Calculated properties

ZnTe (P6_422, #181), interstitial Cu / the study of a defect (r2SCAN+rVV10, against HSE06's band edges) / ΔEf of the defect at midgap under optimal growth conditions for its formation: 0.84 eV / energy to form the interstitial from its elemental reservoir at a mid-gap Fermi level: 0.84 eV
Ca3Mg2Cu2P4 (P-3m1), interstitial Na / the study of a defect (r2SCAN, against HSE06's band edges) / ΔEf of the defect at midgap under optimal growth conditions for its formation: 1.45 eV / energy to form the interstitial from its elemental reservoir at a mid-gap Fermi level: 1.45 eV
MgBaO2 (P3_121, #152), interstitial Co / the study of a defect (r2SCAN, against HSE06's band edges) / ΔEf of the defect at midgap under optimal growth conditions for its formation: 2.15 eV / energy to form the interstitial from its elemental reservoir at a mid-gap Fermi level: 2.15 eV
Ba6Si2O (P2_1/c, #14), interstitial O / the study of a defect (r2SCAN, against HSE06's band edges) / ΔEf of the defect at midgap under optimal growth conditions for its formation: -0.29 eV / energy to form the interstitial from its elemental reservoir at a mid-gap Fermi level: -5.95 eV
TiS3 (P2_1/m, #11), interstitial Na / the study of a defect (r2SCAN+rVV10, against HSE06's band edges) / ΔEf of the defect at midgap under optimal growth conditions for its formation: 1.15 eV / energy to form the interstitial from its elemental reservoir at a mid-gap Fermi level: -1.08 eV
Ga2CaS4 (P2_1/c, #14), Ga-site Be / the study of a defect (r2SCAN, against HSE06's band edges, with one trapped carrier's self-interaction removed) / ΔEf of the defect at midgap under optimal growth conditions for its formation: 0.06 eV
MgLa2O2Se2 (P-4m2, #115), Se-site P / the study of a defect (r2SCAN, against HSE06's band edges) / ΔEf of the defect at midgap under optimal growth conditions for its formation: 0.91 eV
SnZnAsP (I2_12_12_1, #24), interstitial Zn / the study of a defect (r2SCAN, against HSE06's band edges) / ΔEf of the defect at midgap under optimal growth conditions for its formation: 1.94 eV / energy to form the interstitial from its elemental reservoir at a mid-gap Fermi level: 1.80 eV